Calculated properties

Within HLE16, BaScF5 [P4/mmm] is found to have a theoretical Eg of 4.77 eV.